Within PBEsol on HSE06 geometries, the Al-Zn pair (Al_Ga–Zn_Ga) in wurtzite GaN in No. 186 (charge 0, spin 1/2, about C1 symmetry, nucleus: Zn with 4 N at 1.98 to 2.24 Å, part of the defect, 2.24 Å from the atom with the most spin) is found to have a quadrupole coupling eQVzz/h of ⁶⁷Zn of 38.5 MHz and a net spin on the atom (in its Voronoi cell) of 0.034 electrons. A C atom (in C9H17N2Zr; bonded to 3 H and N; one of 4 alike) of the adsorbed product of the step N-H* + ZrCp(NMe2)3 → N-Zr(C5H5)(NMe2)2* + HNMe2 on (10-10) surface of AlN with one NH2 group bound to each outermost aluminum atom and one hydrogen atom to each outermost nitrogen atom (θ = 1.08 nm⁻²) was studied in r2SCAN ΔSCF on r2SCAN+rVV10 geometries (remark: its lab check passed, but had no case like this; the product may have lower forms), where its core-level C 1s binding energy (from the vacuum level of the adsorbate-free surface, calibrated to one measured line) equals 289.43 eV. A free-standing 1.75 nm thick (001) film of TiSi in Pnma (28 atomic layers, both faces Si/Ti-terminated and cut 1.13 Å above the next Si/Ti layer) was studied in RPBE on rescaled r2SCAN geometries, where its density of states at the Fermi level equals 0.528 states/(eV atom). Within RPBE//rev-vdW-DF2, the surface dissociation step CH3C(CH)O* + * → CH2C(CH)O* + H* on Al/Ru-terminated RuAl(110) (remark: not checked against measurements) is found to have a reaction energy (each species adsorbed separately) of 0.09 eV. The reaction Ga* + F* + Zn(C2H5)2(g) → Ga(C2H5)* + ZnF(C2H5)(g) at a top Ga atom (originally bonded to 5 F) on amorphous-state GaF3 (in-plane supercell area: 1.39 nm2) was studied in RPBE//r2SCAN+rVV10 (remark: not checked against measurements; one site of one small amorphous model), where its reaction energy of the ligand's uptake equals -0.89 eV. Within RPBE//rev-vdW-DF2, the surface reaction hfac(ads) + CH3OH(ads) → Hhfac(ads) + CH3O(ads) on Ir(211) (Hhfac: hexafluoroacetylacetone (enol), hfac: hexafluoroacetylacetonate) is found to have an activation barrier from the separately adsorbed reactants of 0.76 eV. Within harmonic transition-state theory on optB88-vdW//rev-vdW-DF2, the decomposition of surface-bound Si2H6 to surface-bound SiH3SiH2 and H on Mo(321) with 6.3 coadsorbed I atoms per nm² (periodic surface cell of 1.11 square nanometres) (remark: the same calculation in rev-vdW-DF2 missed its lab check on clean surfaces' barriers; the layer rearranges into a higher form than its reference, and a lower one may exist; the saddle is mainly another motion than the bond's breaking) is found to have a log10 of the reaction probability per collision from the gas (300 °C, if the layer doesn't block it) of 0.0. Within harmonic transition-state theory on RPBE//rev-vdW-DF2, the reaction N2H4* → NH2NH* + H* on Ru(0001) precovered with 1.3 DMBD per nm² (1.59 nm² cell, dmbd: 2,3-dimethylbutadiene) is found to have a log10 of the forward rate constant in s⁻¹ (200 °C) of 5.5, a log10 of the forward rate constant in s⁻¹ (300 °C) of 6.9, a log10 of the forward rate constant in s⁻¹ (400 °C) of 7.9 and a log10 of the backward rate constant in s⁻¹ (300 °C, per site at unit coverages) of 0.7.